Simulation summary

| compound | space group | method | remark | longitudinal acoustic velocity (polycrystalline average) [km s⁻¹] | isotropic aggregate VS [km s⁻¹] | elastic Debye temperature θD [K] |
|---|---|---|---|---|---|---|
| CrFe2Ir9 | #164 | PBEsol | - | 5.237 | 3.264 | 450.5 |
| MgTiIrAl | #216 | PET-OMAD-S (machine-learned potential) | - | 5.300 | 2.704 | 366.1 |
| K3Y2LuTe6 | #12 | PBEsol | - | 3.312 | 1.925 | 196.5 |
| NbMo2 | #227 | SevenNet-l3i5 (machine-learned potential) | - | 5.854 | 2.315 | 301.7 |
| TaNbWZn | I4/mmm | HSE06 | - | 4.965 | 2.706 | 353.2 |
| Mg2ScAu | F-43m | MACE-MPA-0 (machine-learned potential) | - | 4.295 | 2.292 | 281.6 |
| VMoGe4 | #65 | PBEsol | - | 6.346 | 3.923 | 527.3 |
| HfRuRhIn | #216 | SevenNet-0 (machine-learned potential) | - | 4.431 | 1.748 | 229.9 |
| ScCuNiSn | F-43m | PET-OMat-S (machine-learned potential) | - | 4.809 | 2.415 | 321.4 |
| Cs2K2Mg4Sb3As | I4mm | PBEsol | - | 3.131 | 1.816 | 187.9 |
| Ba2MgCdAu4Zn2 | #21 | r2SCAN | - | 2.929 | 1.330 | 154.5 |
| YSc3S4 | #221 | r2SCAN | - | 6.751 | 3.785 | 472.3 |
| L12 AgCu3 | #221 | PBEsol | - | 4.736 | 2.292 | 328.4 |
| PdPtAg10 | C2/m | PBEsol | - | 4.035 | 1.876 | 248.4 |
| Y6SnSiC2 | #225 | MACE-MPA-0 (machine-learned potential) | - | 5.681 | 3.420 | 396.7 |
| SrCaLi2HfSe5 | #8 | PBEsol | - | 3.918 | 2.168 | 253.8 |
| Mg4STeSe2 | #38 | PBEsol | - | 4.524 | 2.144 | 239.8 |
| MnFe2Ni | #139 | PBEsol | doubtful | 6.438 | 3.784 | 567.2 |
| Au2Al2SeS3 | #1 | PBEsol | - | 4.310 | 2.269 | 281.6 |
| HfTi2Rh3Ni2B | #38 | PBEsol | - | 6.024 | 3.256 | 460.6 |
| Mg2Cd4Se3STe2 | #1 | r2SCAN | - | 3.773 | 1.796 | 194.7 |
| MoP2 | #12 | PBEsol | - | 7.719 | 4.549 | 618.4 |
| ordered Sn0.4Si0.3Ge0.3 | #8 | SevenNet-0 (machine-learned potential) | - | 4.008 | 1.885 | 210.2 |
| W3Ru | #223 | PET-OMAD-S (machine-learned potential) | - | 4.949 | 2.447 | 329.5 |
| MnFeAl2 | #123 | PBEsol | - | 7.358 | 4.302 | 620.1 |
| CaIrAu | #74 | PBEsol | - | 4.082 | 2.083 | 261.0 |
| LaTi3 | #65 | PBEsol | - | 4.506 | 2.369 | 294.2 |
| AuCu4In | F-43m | PET-OMat-S (machine-learned potential) | - | 3.689 | 1.571 | 216.8 |
| FeCo5Te6 | R-3 | PBEsol | - | 4.872 | 2.587 | 336.9 |
| Cd2GeSiAs3P | #1 | PBEsol | - | 4.635 | 2.512 | 291.1 |
| CsVSe2 | C2/c | PBEsol | - | 2.531 | 1.344 | 141.2 |
| YScInGaN4 | #6 | PBEsol | - | 5.946 | 2.689 | 368.9 |